[HSE] monoclinic O2Zr, C–La complex (C_O–La_Zr), most stable geometry for each charge state (remark: the supercell may bias an open shell's anisotropy; it may have changed its form; not checked against measurements): E_form(ε_biax = -2%) − E_form(ε_biax = 0), (001) plane, q = 0 = 212 meV
[HSE] rhombohedral AlLaO3, Si–vacancy complex (Si_Al–v_La), most stable geometry for each charge state (remark: rough, as the host's stress is far from linear; it may have changed its form; not checked against measurements): strain-induced shift in formation energy under -2% in-plane biaxial strain on (001), q = -2, E_F = E_VBM = -392 meV